GW (G0W0@r2SCAN) predicts that wurtzite-kesterite Cu₂ZnSiS₄ has a calculated band-gap energy of 3.09 eV. When Cu2ZnSiS4 (β) is measured, the optical gap is 3.2 eV (powder, approximate, edge from α/β mixture, diffuse reflectance).